Compound & Symmetry & Case & Theory & Remark & Result \\
\hline
HfO$_2$ & Pca2$_1$ & K$_{i}$ center & DD-RSH-CAM & the carriers may be the host's own; a lower state may be missing; this method missed its lab check & transition level above valence band (+1/0) 5.55 eV; transition level below conduction band (+1/0) 1.55 eV \\
substrate-free ZrO$_2$ film 8 cation layers thick, cut parallel to the (100) plane of the tetragonal P42/nmc crystal & - & indexed on a 3.6 × 3.6 × 5.2 Å cell, at +1.5% biaxial strain, bare & r2SCAN+rVV10 & not checked against measurements; it may have no barrier to the lower form; only metastable & mean bond length of O bound to 2 cations (at the surface) 2.06 Å; mean Bader charge of O bound to 2 cations (at the surface) -1.27 e; mean bond length of O bound to 3 cations (at the surface) 2.16 Å; mean Bader charge of O bound to 3 cations (at the surface) -1.31 e \\
SiCl$_3$CH$_3$* dissociation to CH$_3$* + SiCl$_3$* on CoSi$_2$(111)-Si & - & - & harmonic transition-state theory on optB88-vdW//rev-vdW-DF2 & the same calculation in rev-vdW-DF2 missed its lab check on barriers; a structure isn't fully relaxed & log10 of the forward rate constant in s⁻¹ (200 °C) -8.2; log10 of the forward rate constant in s⁻¹ (300 °C) -4.5; log10 of the forward rate constant in s⁻¹ (400 °C) -1.9; log10 of the backward rate constant in s⁻¹ (300 °C, per site at unit coverages) -8.2; log10 of the reaction probability per collision from the gas (300 °C) -16.4 \\
the reaction NH3* → NH2* + H* on Ru(0001) precovered with 1.9 acac per nm² & - & 1.59 nm² cell, acac: acetylacetonate & harmonic transition-state theory on optB88-vdW//rev-vdW-DF2 & the same calculation in rev-vdW-DF2 missed its lab check on clean surfaces' barriers; the barrier may be too high, as the path starts above the reactants' lowest state & log10 of the forward rate constant in s⁻¹ (200 °C) -2.4; log10 of the forward rate constant in s⁻¹ (300 °C) 0.5; log10 of the forward rate constant in s⁻¹ (400 °C) 2.6; log10 of the backward rate constant in s⁻¹ (300 °C, per site at unit coverages) 1.9 \\
aqueous [Ga(C2H8N2)(OH)(H2O)3]²⁺ & - & octahedral, singlet, ligand bound by 2 amine N; ligand, in any protonation state: ethylenediamine & ωB97M-V/SMD//B3LYP-D4 with no outer waters & - & intrinsic atomic orbital charge on Ga 1.29 e; intrinsic atomic orbital charge on the ethylenediamine ligand 0.62 e; mean intrinsic atomic orbital charge per water ligand 0.21 e; intrinsic atomic orbital charge on the hydroxide ligand -0.55 e; intrinsic atomic orbital charge on the most positive H 0.444 e \\
In-Ga-Zn oxide (amorphous, 1:1:4 metal atomic ratio) & - & O atom (bonded to 4 Zn; 3.37 Å from the defect) at interstitial H (charge -1; as a hydroxyl; nearest metals Zn at 2.5 Å, Zn at 2.5 Å, Zn at 2.5 Å, Zn at 2.6 Å and Zn at 3.1 Å) & LAK on r2SCAN geometries & such values missed their lab check; a learned potential made the glass; metals trap two of the electrons, and in HSE06 such forms are almost never as stable as charge +1; the sign means little, as η is near 1 & quadrupole coupling C_Q of ¹⁷O 2.14 MHz \\
PSG with a 1:8 P:Si atomic ratio (modeled as Si$_{32}$P$_4$O$_{74}$) & - & reaction P-O + HF → P-F + H-O of one molecule with one P-O bond, mean over 3 typical bonds & r2SCAN+rVV10 & this method missed its lab check on reaction energies; the glass is a bond-switching model & reaction energy (from the free gas and the empty glass, negative if favourable) -0.17 eV \\
In-Ga-Zn oxide (amorphous, 1:3:2 metal atomic ratio) & - & Ga atom (neighbours O at 1.82, 1.83, 1.87 and 1.88 Å; nearest metal Ga at 2.91 Å; 4.63 Å from the defect) at an O vacancy (charge +1; the missing O was bonded to 3 Ga; nearest metals Ga at 1.9 Å, Ga at 1.9 Å, Ga at 2.1 Å, Ga at 3.5 Å and Ga at 3.6 Å) & LAK on r2SCAN geometries & not checked against measurements; a learned potential made the glass; the isotropic part lacks core polarization; this form is never the stable one in HSE06 & isotropic ⁶⁹Ga hyperfine coupling 58.7 MHz; principal ⁶⁹Ga hyperfine value (smallest in size) 56.6 MHz; principal ⁶⁹Ga hyperfine value (middle in size) 56.7 MHz; principal ⁶⁹Ga hyperfine value (largest in size) 62.7 MHz \\